Simulation summary

Crystal & Space group & System & Theory & Result \\
\hline
Fe4 P2 Sc1 & P4$_2$/mnm & no spin & DFT (r2SCAN) & volume 12 Å³ per atom \\
cesium hexachloropalladate(IV) & Fm$\bar{3}$m & - & r2SCAN+rVV10 & volume 29 Å³ per atom \\
Mg1 Mn1 O3 & R3c & - & DFT (r2SCAN) & formation energy -2.4 eV per atom \\
tristrontium tungstate & R$\bar{3}$ & - & DFT (r2SCAN) & volume 15 Å³ per atom \\